Simulation summary

BaCaTi2O6 [Amm2], on the lattice of BaSrTi2O6
functional: WC
remark: doubtful
hole mass (harmonic mean over directions): 1.233 m_e

HfWO4 [Pmn21, orthorhombic]
functional: DFT (PBE)
density of states within about 0.4 eV of the Fermi level: 0.355 states/eV per atom

1H-CaAlSi, (0001) in-plane biaxial strain of +1.5%, no out-of-plane cell relaxation
functional: DFT (PBE)
density of states within about 0.2 eV of the Fermi level: 0.351 states/eV per atom
mean Fermi velocity: 6.546 10⁵ m/s
energy relative to the unstrained cell: 6.108 meV/atom
mean in-plane stress, positive in tension: 2.865 GPa

ordered Sn0.5Ge0.5FI [R-3m, rhombohedral]
functional: rev-vdW-DF2
hole mass (harmonic mean over directions): 0.501 m_e

PbSi4C5 [R3m, rhombohedral]
functional: SevenNet-l3i5 (machine-learned potential)
elastic constant C44: 83.86 GPa

ordered Sb2S1.5Te1.5 [Immm, orthorhombic], pressure: 4 GPa
functional: DFT-LDA
calculated band gap: 0.0 eV

CuInSn [I4mm, tetragonal]
functional: PET-OMat-S (machine-learned potential)
lowest optical phonon at the zone centre (negative if imaginary): 39.52 cm⁻¹

Ba2SbTaO6 [P4/mmm, tetragonal]
functional: DFT (r2SCAN)
lattice constant a: 4.203 Å
lattice constant c: 8.536 Å
density: 7.414 g/cm³
mean distance to the nearest neighbour: 2.230 Å